First-principles data

The vacancy-O pair (VF–OF) in CaF$_2$ (No. 225) (defect charge +1, point group C2v) was studied in PBEsol at r2SCAN's lattice, where its interatomic distance d_O–Ca from the defect O, averaged over 2 adjacent Ca atoms equals 2.294 angstrom.